r²SCAN+rVV10 predicts that RhGa15Bi8P8 in C2 has a net magnetic moment of 0.00 μB per atom.
r2SCAN meta-GGA gives Co$_{2}$Fe$_{5}$ in No. 166 a net magnetic moment of 2.47 μB per atom.
r2SCAN meta-GGA predicts that GeHg$_{3}$O$_{4}$ in No. 1 has a net magnetic moment of 0.00 μB per atom.
r2SCAN meta-GGA predicts that Bi$_{2}$OSr$_{3}$ in No. 63 has a net magnetic moment of 0.00 μB per atom.
r²SCAN+rVV10 predicts that CuGaSTe in No. 9 has a net magnetic moment of 0.00 μB per atom.
r2SCAN meta-GGA predicts that CuAu-I-type platinum manganese has a net magnetic moment of 0.00 μB per atom.
r²SCAN+rVV10 predicts that RaGaAlSe4 in P4/nbm has a net magnetic moment of 0.00 μB per atom.
r2SCAN meta-GGA predicts that AlCa$_{2}$Rh$_{2}$ in No. 71 has a net magnetic moment of 0.00 μB per atom.
DFT (PBEsol) gives GeO$_{32}$Zr$_{15}$ in No. 1 a net magnetic moment of 0.00 μB per atom.
r²SCANh predicts that O$_{32}$Ti$_{15}$W in No. 115 (remark: the magnetic order is undecided) has a net magnetic moment of 0.03 μB per atom.
r2SCAN meta-GGA predicts that Al$_{2}$LiY$_{3}$ in No. 164 has a net magnetic moment of 0.00 μB per atom.
r2SCAN meta-GGA predicts that C$_{2}$HfTa in No. 123 has a net magnetic moment of 0.00 μB per atom.
r2SCAN meta-GGA predicts that Nb5GaSb2 in I4/mcm has a net magnetic moment of 0.00 μB per atom.
r2SCAN meta-GGA predicts that Mo2FeB2 in P4/mbm has a net magnetic moment of 0.00 μB per atom.
r2SCAN meta-GGA predicts that Ba$_{2}$C in No. 12 has a net magnetic moment of 0.00 μB per atom.
HSEsol gives Br$_{24}$Cl$_{12}$Cs$_{12}$GePb$_{11}$ in No. 8 a net magnetic moment of 0.00 μB per atom.
r²SCAN+rVV10 gives AsIr$_{2}$O$_{6}$ in No. 12 (remark: the magnetic order is undecided) a net magnetic moment of 0.08 μB per atom.
r2SCAN meta-GGA predicts that Ti3Te4 in C2/m has a net magnetic moment of 0.57 μB per atom.
r2SCAN meta-GGA gives Ni$_{2}$RhS$_{4}$ in No. 74 a net magnetic moment of 0.04 μB per atom.
r²SCAN+rVV10 gives Cd$_{8}$RhTe$_{12}$Zn$_{3}$ in No. 1 a net magnetic moment of 0.00 μB per atom.
HSE06 hybrid DFT gives LaNaO$_{4}$Ti in No. 36 a net magnetic moment of 0.00 μB per atom.
HSE06 hybrid DFT predicts that Ba$_{4}$Hf$_{3}$O$_{10}$ in No. 139 has a net magnetic moment of 0.00 μB per atom.
HSE06 hybrid DFT predicts that SrMg2P2 in P-3m1 has a net magnetic moment of 0.00 μB per atom.
HSE06 hybrid DFT predicts that AlSiTe in No. 166 has a net magnetic moment of 0.00 μB per atom.
r2SCAN meta-GGA gives orthorhombic GdNiGe$_{3}$ in Cmmm a net magnetic moment of 0.00 μB per atom.
r2SCAN meta-GGA gives PrPdHg5 in P4/mmm (remark: 4f moments left out) a net magnetic moment of 0.00 μB per atom.
r2SCAN meta-GGA predicts that Bi2GeO5 in Cmc21 has a net magnetic moment of 0.00 μB per atom.
r²SCAN+rVV10 gives AgMn$_{15}$Sb$_{16}$Sr$_{8}$ in No. 8 a net magnetic moment of 0.12 μB per atom.
r2SCAN meta-GGA gives Y2W2O7 in R3m a net magnetic moment of 0.00 μB per atom.
r²SCAN+U gives CaNiVO(PO4)2 in Pnma a net magnetic moment of 0.00 μB per atom.
r²SCAN+rVV10 gives AgOsPr$_{4}$ in No. 216 (remark: 4f moments left out) a net magnetic moment of 0.00 μB per atom.
r²SCANh gives O$_{32}$SiSn$_{16}$Ti$_{7}$ in No. 23 a net magnetic moment of 0.00 μB per atom.